Crystal; System; Theory; Remark; Result
wet-etch reaction in which aqueous OH⁻ breaks the Si-Si bond of silicon modeled as a Si(OH)3-SiH3 cluster; no further explicit waters, etchant at 1 mol/L, associative path; ωB97M-V/C-PCM//B3LYP-D4; "this method missed its lab check; with so few waters the separated reactants lie too high, so the etchant seems too reactive"; "Gibbs free energy of association of the separated reactants into the reactant complex at 25 °C -76.5 kJ/mol; relative Gibbs energy of TS1 (Si-O formation, 25 °C, separated reactants taken as zero) -26.7 kJ/mol; Gibbs free energy of the first intermediate (adduct) relative to the separated reactants at 25 °C -63.3 kJ/mol; free energy of intermediate 2, with the bond cleaved and a new group on the centre, relative to the isolated reactants at 25 °C -112.9 kJ/mol; G(TS3, H transfer) − G(isolated reactants) at 25 °C -99.0 kJ/mol; relative Gibbs energy of the post-reaction complex (25 °C, separated reactants as zero) -162.6 kJ/mol"
HF-induced Si–Si bond scission in the silicon model cluster Si(OH)3–SiH3 in the aqueous phase; 2 additional explicit water molecules, 1 M etchant, associative mechanism; LC-ωPBE-D3(BJ)/SMD//B3LYP-D4; this method missed its lab check; "Gibbs free energy of association of the separated reactants into the reactant complex at 25 °C 20.9 kJ/mol; first transition-state Gibbs energy referenced to infinitely separated reactants (silicon–fluorine bond formation and 2 hydrogen transfers, 25 °C) 60.5 kJ/mol; G_rel of the intermediate (adduct, 25 °C, separated reactants as reference) 54.2 kJ/mol; G(TS2) − G(separated reactants) for Si–Si breaking with 2 H transfers at 25 °C 105.2 kJ/mol; relative Gibbs energy of the post-reaction complex (25 °C, separated reactants as zero) -103.8 kJ/mol"
aqueous cleavage of the Si-H bond of Si(OSiH3)3-H (a cluster model of silicon's native oxide) by water (helped by ethylenediamine); 3 additional explicit water molecules, 1 M etchant, associative mechanism; LC-ωPBE-D3(BJ)/SMD//B3LYP-D4; this method missed its lab check; "Gibbs free energy of association of the separated reactants into the reactant complex at 25 °C 28.5 kJ/mol; relative Gibbs energy of TS1 (Si-O bond forming and H transfer, 25 °C, separated reactants taken as zero) 50.8 kJ/mol; G_rel of the intermediate (adduct, 25 °C, separated reactants as reference) 28.3 kJ/mol; Gibbs free energy of TS2 (Si–H cleavage and 2 H transfers) relative to the separated reactants at 25 °C 65.6 kJ/mol; relative Gibbs energy of the post-reaction complex (25 °C, separated reactants as zero) -76.4 kJ/mol"
aqueous cleavage of the Si-H bond of Si(SiH3)(CH3)(OH)-H (a cluster model of silicon with carbon) by F⁻; 3 additional explicit water molecules, 1 M etchant, associative mechanism; LC-ωPBE-D3(BJ)/SMD//B3LYP-D4; this method missed its lab check; "Gibbs free energy of association of the separated reactants into the reactant complex at 25 °C 23.3 kJ/mol; Gibbs free energy of the first intermediate (adduct) relative to the separated reactants at 25 °C 53.0 kJ/mol; ΔG_TS2 relative to the free reactants (Si-H breaking, T = 25 °C) 94.3 kJ/mol; free energy of intermediate 2, with the bond cleaved and a new group on the centre, relative to the isolated reactants at 25 °C 77.1 kJ/mol; relative Gibbs energy of the post-reaction complex (25 °C, separated reactants as zero) -45.7 kJ/mol"
water attack on cluster-modeled SiO2 (Si(OSiH3)2(OH)-OSiH3) with Si-O bond rupture in aqueous solution; 3 additional explicit water molecules, pure water, associative mechanism; PBE0-D3(BJ)/SMD//B3LYP-D4; this method missed its lab check; "Gibbs free energy of association of the separated reactants into the reactant complex at 25 °C 14.0 kJ/mol; relative Gibbs energy of TS1 (Si-O formation, 25 °C, separated reactants taken as zero) 60.9 kJ/mol; Gibbs free energy of the first intermediate (adduct) relative to the separated reactants at 25 °C 54.8 kJ/mol; ΔG(separated reactants → adduct Int2) at 25 °C 79.7 kJ/mol; free energy of adduct intermediate IM3 with respect to the isolated reactants at 25 °C 71.9 kJ/mol; free energy of the Si–O bond-breaking transition state TS4 relative to the isolated reactants at 25 °C 78.0 kJ/mol"
scission of the Si–N bond in a corner Si(NH2)-NH moiety of the Si4(NH)6 cage, a molecular model of silicon nitride with H substituents at the remaining corners, by aqueous F⁻; 3 additional explicit water molecules, 1 M etchant, associative mechanism; PBE0-D3(BJ)/SMD//B3LYP-D4; this method missed its lab check; "Gibbs free energy of association of the separated reactants into the reactant complex at 25 °C 24.3 kJ/mol; relative Gibbs energy of TS1 (Si-F formation, 25 °C, separated reactants taken as zero) 55.2 kJ/mol; Gibbs free energy of the first intermediate (adduct) relative to the separated reactants at 25 °C 37.3 kJ/mol; free energy of the hydrogen-transfer transition state TS2 with respect to the isolated reactants at 25 °C 48.2 kJ/mol; ΔG(separated reactants → adduct Int2) at 25 °C 42.6 kJ/mol; free energy of adduct intermediate IM3 with respect to the isolated reactants at 25 °C 40.0 kJ/mol"
water attack on cluster-modeled SiO2 (Si(OH)F2-OSi(OH)3) with Si-O bond rupture in aqueous solution; 3 additional explicit water molecules, pure water, associative mechanism; r2SCAN-D4/SMD//B3LYP-D4; this method missed its lab check; "Gibbs free energy of association of the separated reactants into the reactant complex at 25 °C -11.5 kJ/mol; relative Gibbs energy of TS1 (Si-O formation, 25 °C, separated reactants taken as zero) 21.7 kJ/mol; Gibbs free energy of the first intermediate (adduct) relative to the separated reactants at 25 °C 12.6 kJ/mol; free energy of the hydrogen-transfer transition state TS2 with respect to the isolated reactants at 25 °C 16.8 kJ/mol; ΔG(separated reactants → adduct Int2) at 25 °C 13.5 kJ/mol; G(TS3, H transfer) − G(isolated reactants) at 25 °C 24.9 kJ/mol"
SiH3-H + HO2⁻ reaction (Si–H oxidation in water); microsolvated by 3 additional H2O, c(etchant) = 1 mol/L, oxidation in multiple steps; DLPNO-CCSD(T)/CBS//B3LYP-D4 plus ωB97M-V/SMD solvation; this method missed its lab check; "Gibbs free energy of association of the separated reactants into the reactant complex at 25 °C 13.2 kJ/mol; relative Gibbs energy of TS1 (Si-O formation, 25 °C, separated reactants taken as zero) 35.7 kJ/mol; G_rel of the intermediate (adduct, 25 °C, separated reactants as reference) 22.6 kJ/mol; Gibbs free energy change from the separate reactants to transition state 2 (O–H bond formation, Si–H and O–O bond rupture, H transfer) at 25 °C 69.7 kJ/mol; relative Gibbs energy of the post-reaction complex (25 °C, separated reactants as zero) -431.8 kJ/mol"
the aqueous cleavage of the Si-C bond of Si(CH2SiH3)(OH)2-CH2SiH3 (a cluster model of SiC or SiCO) by water; 3 further explicit waters, in pure water, direct path with no adduct; r2SCAN-D4/SMD//B3LYP-D4; this method missed its lab check; "Gibbs free energy of association of the separated reactants into the reactant complex at 25 °C 5.4 kJ/mol; Gibbs energy of the transition state relative to the separated reactants (Si-O forms, Si-C breaks and 4 H transfers, 25 °C) 172.7 kJ/mol; relative Gibbs energy of the post-reaction complex (25 °C, separated reactants as zero) -74.5 kJ/mol"
the aqueous cleavage of the Si-Si bond of Si(OH)3-SiH3 (a cluster model of silicon) by F⁻ with NH4⁺; 3 further explicit waters, etchant at 1 mol/L, its parts already together, associative path; r2SCAN-D4/SMD//B3LYP-D4; this method missed its lab check; "Gibbs free energy of association of the separated reactants into the reactant complex at 25 °C 9.2 kJ/mol; relative Gibbs energy of TS1 (Si-F formation, 25 °C, separated reactants taken as zero) 40.6 kJ/mol; Gibbs free energy of the first intermediate (adduct) relative to the separated reactants at 25 °C 25.2 kJ/mol; free energy of the second transition state (Si–Si bond breaking) with respect to the isolated reactants at 25 °C 55.1 kJ/mol; free energy of intermediate 2, with the bond cleaved and a new group on the centre, relative to the isolated reactants at 25 °C 23.3 kJ/mol; G(TS3, H transfer) − G(isolated reactants) at 25 °C 17.0 kJ/mol"
aqueous cleavage of the Si-Si bond of Si(AsH2)(SiH3)(OH)-SiH3 (a cluster model of silicon with arsenic) by HF2⁻; 3 additional explicit water molecules, 1 M etchant, associative mechanism; ωB97M-V/C-PCM//B3LYP-D4; this method missed its lab check; "Gibbs free energy of association of the separated reactants into the reactant complex at 25 °C 22.7 kJ/mol; relative Gibbs energy of TS1 (Si-F formation, 25 °C, separated reactants taken as zero) 48.0 kJ/mol; Gibbs free energy of the first intermediate (adduct) relative to the separated reactants at 25 °C 30.8 kJ/mol; free energy of the second transition state (Si–Si bond breaking) with respect to the isolated reactants at 25 °C 71.5 kJ/mol; free energy of intermediate 2, with the bond cleaved and a new group on the centre, relative to the isolated reactants at 25 °C 58.0 kJ/mol; relative Gibbs energy of the post-reaction complex (25 °C, separated reactants as zero) -97.2 kJ/mol"
aqueous Si-Ge scission with HF2⁻ as the etching species (SiH2(OH)-Ge(GeH3)3 cluster for SiGe); 3 additional explicit water molecules, 1 M etchant, associative mechanism; LC-ωPBE-D3(BJ)/SMD//B3LYP-D4; this method missed its lab check; "Gibbs free energy of association of the separated reactants into the reactant complex at 25 °C 23.2 kJ/mol; first transition-state Gibbs energy referenced to infinitely separated reactants (silicon–fluorine bond formation and 2 hydrogen transfers, 25 °C) 52.3 kJ/mol; Gibbs free energy of the first intermediate (adduct) relative to the separated reactants at 25 °C 36.9 kJ/mol; free energy of intermediate 2, with the bond cleaved and a new group on the centre, relative to the isolated reactants at 25 °C 38.1 kJ/mol; G(TS3, H transfer) − G(isolated reactants) at 25 °C 33.6 kJ/mol; relative Gibbs energy of the post-reaction complex (25 °C, separated reactants as zero) -68.7 kJ/mol"